crystal & symmetry & case & theory & remark & result \\
\hline
hexagonal MoP & P$\bar{6}$m2, no. 187 & freestanding 1.11-nm-thick (0001)-oriented thin film, 7 atomic planes, Mo termination on each side, ordered Cl adsorption on the top surface at 5.5 atoms nm⁻², [1$\bar{1}$00] transport at 300 K & r2SCAN & not checked against measurements; the adsorbed atoms are so close that they probably repel and overlap & ballistic conductance per unit width for a Fermi level shift of -0.2 eV 9.58 G₀/nm; ballistic conductance per unit width for a Fermi level shift of -0.1 eV 9.51 G₀/nm; ballistic conductance per unit width for a Fermi level shift of +0.1 eV 7.53 G₀/nm; ballistic conductance per unit width for a Fermi level shift of +0.2 eV 7.84 G₀/nm \\
a-In–Ga–Zn–O with cation ratio In:Ga:Zn = 5:1:6 & - & Zn atom (bonded to 4 O at 1.89 to 2.07 Å), no defects, quench #7 & LAK on r2SCAN geometries & such values missed their lab check; a learned potential made the glass & ⁶⁷Zn C_Q -17.9 MHz \\
amorphous In-Ga-Zn oxide (In:Ga:Zn = 3:2:1) & - & In atom (bonded to 6 O; 3.03 Å from the defect) at interstitial H (charge +1; as a hydroxyl; nearest metals In at 2.5 Å, Zn at 2.5 Å, Zn at 2.8 Å, In at 2.9 Å and In at 3.0 Å) & HSE06 on r2SCAN geometries & such values missed their lab check, which had only other elements; a learned potential made the glass & C_Q(¹¹⁵In) 220 MHz \\
the reaction HI* + O* → OH* + I* on Si-terminated HfSi(210) (axes b < c < a) & - & - & RPBE//rev-vdW-DF2 & - & transition-state energy relative to the separately adsorbed reactants 0.36 eV \\
Mo(N(CH$_3$)$_2$)4 on Mo(321) with 5.4 Si atoms per nm² preadsorbed & - & A = 1.67 nm² & RPBE//rev-vdW-DF2 & the same calculation in rev-vdW-DF2 missed its lab check on clean surfaces; an adsorbed state may be short-lived; the clean surface was searched harder than the layer; it binds differently on the clean surface & change in adsorption energy relative to the clean surface (positive = weaker binding) 1.23 eV \\
Al$_2$O$_3$ on the cation-terminated (001) face of In$_{0.5}$Ga$_{0.5}$As & - & O atom (bonded to 1 Si at 1.57 Å and 1 Al at 1.90 Å with an angle of 151°; bonded to the added Si; 0.4 Å into the amorphous Al2O3 from the interface) at a Ga dangling bond (backed by two As and one O) with Si in place of the Ga (charge +2; 0.9 Å into the In0.5Ga0.5As from the interface) in a stack & r2SCAN ΔSCF on HSE06 geometries & atoms' shifts narrowly missed their lab check; one small model of the interface; the alloy is an ordered stand-in; includes a wider rearrangement of the stack; the defect has rebonded away from its first site & O 1s binding energy shift with respect to the same atom without the defect 1.14 eV \\
*Hf(NH$_2$)I$_3$ → *Hf(NH)I$_3$ + *H on the Hf/N-terminated HfN(100) facet & - & - & harmonic transition-state theory on rev-vdW-DF2 & this method missed its lab check on barriers & log10 of the forward rate coefficient in s⁻¹ at 200 °C 0.5; log10 of the forward rate coefficient in s⁻¹ at 300 °C 2.7; log10 of the forward rate coefficient in s⁻¹ at 400 °C 4.3; log10 of the reverse rate constant in s⁻¹ at 300 °C, per site at unit coverages -1.5 \\
hydroxylated anatase TiO$_2$(001) surface (4.7 terminal OH/nm²) & - & C atom (in C12H21O2Ti; bonded to 3 H and C; one of 5 alike) of the adsorbed product of the step O-H* + Ti(C5Me5)(OMe)3 → O-Ti(C5Me5)(OMe)2* + MeOH, coverage 0.78 × 10¹⁴ cm⁻² & r2SCAN on r2SCAN+rVV10 geometries & the real surface's full reconstruction is left out; the product may have lower forms & atoms-in-molecules (AIM) charge on C in the ground state 0.08 e; C Bader charge (core-hole state, incl. hole charge) -1.08 e; increase in the adsorbate's Bader electron population with the core hole (an overestimate of the charge transfer) 0.11; difference between the highest and lowest initial-state C 1s shifts of like atoms 0.68 eV \\
diamond cubic Si & Fd$\bar{3}$m, no. 227 & $\mathrm{Au_{Si}}$–$\mathrm{Mn_{i}}$ complex, charge +1, spin 3/2, about C3v symmetry, nucleus: Mn with 9 Si at 2.51 to 2.77 Å and 1 Au at 2.57 Å, part of the defect and with the most spin & DD-PBE0 on HSE06 geometries & may be spin-contaminated; sensitive to the k-mesh & N↑ − N↓ in the atom's Voronoi cell 3.627 electrons \\
amorphous InGaZnO$_4$ (a-InGaZnO$_4$) & - & In atom (neighbours O at 2.12, 2.12, 2.14 and 2.16 Å; H at 1.80 Å; nearest metal Zn at 2.98 Å; 1.8 Å from the defect) at interstitial H (charge -1; as H on metal; nearest metals In at 1.8 Å, In at 2.2 Å, Zn at 2.4 Å, Ga at 3.1 Å and Ga at 3.3 Å) & LAK on r2SCAN geometries & such values missed their lab check, which had only other elements; a learned potential made the glass; usually not the lowest form at this charge; includes a lasting rearrangement of the glass & C_Q(¹¹⁵In) 327 MHz; EFG tensor asymmetry 0.54 \\
hexagonal TiB$_2$ & P6/mmm, no. 191 & carbon diffusing interstitially, highest-energy transition state of 3D migration, C neighboring 2 B, host B off-site & r2SCAN & rough, from a coarse k-mesh & relaxation volume 11.8 Å³ \\
gaseous GaH3(thf) & - & name: trihydrido(tetrahydrofuran)gallium & G0W0@ωB97X-D3(BJ)//ωB97X-D3(BJ) & not checked against measurements & binding energy of the occupied level numbered 2 from the HOMO, degenerate sets counted once 11.4 eV; binding energy of the occupied level numbered 3 from the HOMO, degenerate sets counted once 12.8 eV; binding energy of the occupied level numbered 4 from the HOMO, degenerate sets counted once 12.8 eV; binding energy of the occupied level numbered 5 from the HOMO, degenerate sets counted once 13.3 eV; binding energy of the occupied level numbered 6 from the HOMO, degenerate sets counted once 14.7 eV; binding energy of the occupied level numbered 7 from the HOMO, degenerate sets counted once 15.0 eV \\
clean β-Si$_3$N$_4$(10$\bar{1}$0) surface & - & etch step SF6(g) → F (on 1 Si) + SF5 (near the surface, with no covalent bond to it), with the surface's N-Si and N-Si parted (SF6 breaking its S-F bond), in-plane cell area of 1.32 nm² & r2SCAN+rVV10 & charges from the smooth valence density & total QTAIM charge of the gas-derived atoms with the reaction products adsorbed -0.88 e \\
a-HfO$_2$-coated a-In$_3$GaZn$_2$O$_8$ & - & Zn atom (bonded to 2 O at 1.96 to 2.06 Å and 1 Hf at 3.06 Å; 1.5 Å from the defect's centre; 1.0 Å into the amorphous In3GaZn2O8 from the interface) at an O vacancy (charge 0; 0.1 Å into the amorphous HfO2 from the interface) in a stack & HSE06 ΔSCF & atoms' shifts narrowly missed their lab check; one small model of the interface & Zn 2p binding energy shift relative to the average inside the defect-free amorphous In$_3$GaZn$_2$O$_8$ -0.60 eV \\
sphalerite-type CdTe & - & $\mathrm{Ru_{Cd}}$ defect, spin state with total moment 0 μB for defect charge +2 and 1 μB for defect charge +1 & HSE06 & such barriers missed their lab check, and real ones can be far lower & Marcus barrier for electron capture in charge state +2 0.89 eV; classical hole capture barrier at charge +1 from the configuration coordinate diagram 0.01 eV; ΔE$_b$ for h⁺ capture (Marcus), initial charge state +1 0.01 eV \\
gas-phase ion-pair formation e⁻ + Zr(NMe2)3(SMe) → Zr(NMe2)3⁺ + SMe⁻ + e⁻ & - & - & r2SCAN-D4//ωB97X-D3(BJ) & not checked against measurements & thermochemical onset at 0 K 7.17 eV \\
the aqueous oxidation of the Si-Si bond of Si(OH)3-Si(SiH3)2GeH3 (a cluster model of SiGe) by H2O2 & - & 3 further explicit waters, etchant at 1 mol/L, multistep oxidation & r2SCAN-D4/SMD//B3LYP-D4 & this method missed its lab check; the change with temperature is unreliable & base-10 logarithm of the per-bond Eyring rate in s⁻¹ at 80 °C and an etchant concentration of 1 mol L⁻¹ 2.9 \\
α-cristobalite SiO$_2$(101) terminated by 4.9 non-geminal single silanol groups per nm² & - & reaction O-H* + SbI3 → O-SbI2* + HI (first ligand exchange), surface supercell of 1.63 nm² & rev-vdW-DF2//r2SCAN+rVV10 & not checked against measurements & adsorption energy prior to reaction, negative for binding -0.68 eV; ΔE$_{rxn}$ from the separated reactants to the separated products 0.51 eV; ΔE$_{rxn}$ from the separated reactants to the separated products, at the most favourable site found 0.30 eV; reaction energy ΔE, separated reactants → adsorbed products (before desorption) 0.12 eV; desorption energy of the volatile product 0.39 eV \\
the aqueous cleavage of the Si-O bond of Si(NH2)2(OH)-OSiH3 (a cluster model of silicon oxynitride) by two HF & - & 3 further explicit waters, etchant at 1 mol/L, its parts already together, associative path & LC-ωPBE-D3(BJ)/SMD//B3LYP-D4 & this method missed its lab check & G$_{rel}$ of the reactant complex (RC) at 25 °C, with the infinitely separated reactants set to zero -12.5 kJ/mol; ΔG$_{TS1}$ referenced to the separate reactants (Si–F bond making and H transfer, T = 25 °C) 13.8 kJ/mol; relative Gibbs energy of intermediate 1 (adduct, 25 °C, separated reactants = 0) -43.5 kJ/mol; ΔG(TS2, 2 H transfers) vs. separated reactants at 25 °C -35.6 kJ/mol; free energy of intermediate 2 (an adduct) with respect to the isolated reactants at 25 °C -75.0 kJ/mol; G(TS3) − ΣG(isolated reactants) for Si–O bond making with H transfer at 25 °C -29.4 kJ/mol \\
Y–Si co-doped polar o-phase ZrO$_2$ (Pca2_1) with Y on 12.5% and Si on 6.25% of cation sites, compensated by vacancies on 3.12% of O sites & - & fully relaxed, one Zr$_{26}$Y$_4$Si$_2$O$_{62}$ special quasirandom structure (SQS), single-domain, x_1 along the long axis and x_3 along P, with P referenced to fluorite & r2SCAN & not checked against measurements & stiffness coefficient C11 298 GPa; stiffness coefficient C22 351 GPa; stiffness coefficient C33 344 GPa; stiffness coefficient C23 115 GPa; stiffness coefficient C13 98 GPa; stiffness coefficient C12 117 GPa \\
the gas-phase ion-pair formation e⁻ + Cr(CO)4(SMe2) → Cr(CO)3(SMe2)⁻ + CO⁺ + e⁻ & - & - & ωB97M-V//ωB97X-D3(BJ) & not checked against measurements; the double hybrid and the other functionals disagree & thermochemical onset at 0 K 14.96 eV \\
BeSe & F-43m & in shear on (111) along [-1-12], other stresses relaxed & HSE06 on r2SCAN geometries & on a coarse k-mesh that may miss the band edges & band-gap energy at the highest point of the r2SCAN stress–strain curve 2.02 eV \\
hydroxylated monoclinic HfO$_2$($\bar{1}$11) surface bearing 2.3 terminal OH and 2.3 bridging OH per nm² & - & reaction O-H* + GeCl4 → O-GeCl3* + HCl (first ligand exchange), simulation cell of area 1.31 nm² & HSE06-D3(BJ)//r2SCAN+rVV10 & other bonds change too & computed band gap of the thin slab after the reaction step (surface states included, any gas-phase product removed) 4.68 eV; top of the slab's occupied states referenced to vacuum after the step once any gaseous product has left -7.54 eV; post-reaction slab LUMO (vs. vacuum, any volatile product removed) -2.86 eV \\
clean GaN(10$\bar{1}$0) & - & F atom (bonded to B, and to Ga of the surface) of intact adsorbed BF3, coverage 1.01 × 10¹⁴ cm⁻² & HSE06 ΔSCF on r2SCAN+rVV10 geometries & not checked against measurements; partly dissociated, with a bond stretched by over 18% & F 1s core-level shift (CLS) from the line of F bound to B in gas-phase BF$_3$ -4.12 eV \\
aqueous [VF5(H2O)]⁻ & - & octahedral, doublet & ωB97M-V/SMD//B3LYP-D4 with no outer waters & - & IAO partial charge of V 1.72 e; mean partial charge per fluorine ligand in the intrinsic atomic orbital basis -0.57 e; total IAO partial charge of the H₂O ligand 0.15 e; charge of the most positive hydrogen atom in the intrinsic atomic orbital basis 0.436 e; electron spin population at the vanadium centre 0.95 \\
interstitial O near the interface of HfO2/SiO2 on Si(001) (model 2) & - & 3.2 Å into the amorphous HfO2 from interface 3, the second interface of SiO2 with HfO2, bonded to 1 Hf + 1 Si at charge -2, Fermi level at the VBM of Si, against O2 molecules & HISS & one site in one model; includes a wider rearrangement of the stack; the defect moves or rebonds away from this site; not checked against measurements & ΔE$_f$, charge state -2 -1.99 eV \\
shorted parallel-plate capacitor made of (0001)-oriented WZ ZnO and (111)-oriented, vanadium-terminated VN electrodes & - & 8-cation-layer monodomain film, rock-salt VN electrodes strained to match it & HSE06 band edges on the r2SCAN+rVV10 line-up & this method missed its lab check; an electrode reconstructed; an interface reacted; carriers spilled into the film in r2SCAN+rVV10, so barriers and fields reflect a pinned band edge, not the interface & conduction-band offset from the electrode Fermi level (P away from the interface) -0.60 eV; n-type Schottky barrier with polarisation pointing towards the interface 0.67 eV; p-type Schottky barrier with polarisation pointing away from the interface 3.14 eV; φ$_{Bp}$ at the interface where P points from the film into the electrode 1.88 eV \\
clean a-Al$_2$O$_3$ slab & - & F atom (in CF; bonded to C) of reacted CF2 (split into CF (on Al and O) and F (on Al)), coverage 0.90 × 10¹⁴ cm⁻² & PBEsol ΔSCF on r2SCAN+rVV10 geometries & its lab check passed, but had no case like this; one small patch, and a learned potential made the glass; other products may be lower & F 1s BE (vs. E$_{vac}$ of the adsorbate-free surface, one-point calibration to experiment) 693.28 eV \\
cluster of 4 Sb atoms on Ru(0001) precovered with 0.25 ML of O at hcp sites in a (2×2) pattern & - & lowest-energy isomer identified, without surface reaction & r2SCAN+rVV10 & this method missed its lab check; the slab's magnetism may be an artefact & average adatom–adatom binding energy per atom of the cluster, isolated-adatom reference (positive = attractive) -0.24 eV; adatom detachment energy (one atom, final state an isolated adatom) -0.80 eV; E$_b$/n relative to isolated gas-phase atoms (positive = bound) 3.89 eV \\
gallium zinc oxide (amorphous, 1 Ga per 1 Zn) & - & Zn atom (bonded to 5 O; to 4 O without the defect; 2.64 Å from the defect) at interstitial H (charge -1; as a hydroxyl; nearest metals Zn at 2.4 Å, Ga at 2.4 Å, Zn at 2.4 Å, Zn at 2.6 Å and Ga at 3.2 Å) & LAK on r2SCAN geometries & such values missed their lab check; a learned potential made the glass; metals trap two of the electrons; includes a lasting rearrangement of the glass; the sign means little, as η is near 1 & ⁶⁷Zn C_Q 15.7 MHz \\
near-interface In dangling bond back-bonded to two As and two O atoms at Al$_2$O$_3$ on In-terminated InAs(001) & - & 1.0 Å into the InAs from interface 1, the upper cation-terminated (001) face of InAs against Al2O3, total charge 0, reaction: In-H → bare In + H in a nearby bond & HSE06 & one path at one site in one model; the atom ends bonded to another, not bare; the bonds that change differ from those named; an end point may not be fully relaxed; the path dips below its start; not checked against measurements & E$_{FS}$ − E$_{IS}$ 0.14 eV \\
gas-phase dissociation Ni(OH)(dmamp) → Ni(dmamp) + OH & - & dmamp: 1-dimethylamino-2-methyl-2-propoxo & PBE0-D3(BJ)//ωB97X-D3(BJ) & not checked against measurements & bond cleavage energy at 0 K 4.14 eV \\